We ran r²SCAN on orthorhombic Mg2Pd6P (Immm) and found that its plasma frequency ωp is 3.82 eV, its rms band velocity at the Fermi level is 4.52 ×10⁵ m/s, its resistivity–mean free path product (ρλ) is 16.7 ×10⁻¹⁶ Ω m², its plasma frequency along the direction where it is lowest is 3.52 eV, its maximum Drude plasma frequency is 4.09 eV and its ρλ product along the best axis is 14.3 ×10⁻¹⁶ Ω m².